DFT results

formula & case & functional & remark & initial-state In 1s binding energy relative to the average for indium in the defect-free film [eV] & initial-state In 1s core-level binding energy shift relative to the same atom in the defect-free structure [eV] \\
\hline
amorphous In2O3 & In atom (bonded to 7 O; 3.68 Å from the defect) at an O vacancy (charge +2; the missing O was bonded to 3 In; nearest metals In at 2.2 Å, In at 2.6 Å, In at 2.7 Å, In at 3.4 Å and In at 3.7 Å) & r2SCAN meta-GGA & not checked against measurements; a learned potential made the glass; includes a lasting rearrangement of the glass; without the cell's charged background, about 0.2 eV higher per unit of positive charge; with the core hole its sign may differ & 0.33 & 0.14 \\
amorphous InZnO_x (In/Zn = 1/1) & In atom (bonded to 6 O; 2.69 Å from the defect) at interstitial H (charge -1; as a hydroxyl; nearest metals Zn at 2.0 Å, In at 2.4 Å, In at 2.7 Å, In at 2.7 Å and In at 3.0 Å) & r2SCAN meta-GGA & not checked against measurements; a learned potential made the glass; metals trap two of the electrons, and in HSE06 such forms are almost never as stable as charge +1; without the cell's charged background, about 0.2 eV higher per unit of positive charge; with the core hole its sign may differ & -0.76 & 0.07 \\
amorphous In-Ga-Zn oxide (In:Ga:Zn = 4:1:1) & In atom (with a share of the trapped electrons; neighbours O at 2.12, 2.17, 2.17, 2.33 and 2.47 Å; nearest metal In at 3.16 Å; 2.07 Å from the defect) at an O vacancy (charge 0; the missing O was bonded to 3 In and 1 Zn; nearest metals In at 1.7 Å, In at 2.1 Å, Zn at 2.3 Å, In at 2.4 Å and Zn at 3.3 Å) & r2SCAN meta-GGA & not checked against measurements; a learned potential made the glass; it may ionize in a larger cell; with the core hole its sign may differ & 0.51 & 0.34 \\
a-InGaZnO (In:Ga:Zn = 3:1:1) & In atom (bonded to 5 O; 2.99 Å from the defect) at interstitial H (charge -1; as a hydroxyl; nearest metals Ga at 2.5 Å, In at 2.7 Å, In at 3.0 Å, In at 3.0 Å and In at 3.3 Å) & r2SCAN meta-GGA & not checked against measurements; a learned potential made the glass; it may ionize in a larger cell; metals trap two of the electrons, and in HSE06 such forms are almost never as stable as charge +1; includes a lasting rearrangement of the glass; without the cell's charged background, about 0.2 eV higher per unit of positive charge; with the core hole its sign may differ & 0.07 & -0.27 \\